Computed values

Crystal; Case; Functional; C-H distance (reacting bond in the first reactant) [Å]; C-H Mayer bond order (reacting bond in the first reactant); Hirshfeld charge on the Rh in the first reactant [e]; Hirshfeld charge on the C at the reaction site in the first reactant [e]
homogeneous gas-phase step Rh(Me-amd)(CO)2 + F ⟶ Rh(CH3NC(CH3)NCH2)(CO)2 + HF, with Me-amd = N,N'-dimethylacetamidinate; Me-amd: N,N'-dimethylacetamidinate; ωB97X-D3(BJ); 1.10; 0.96; 0.22; -0.07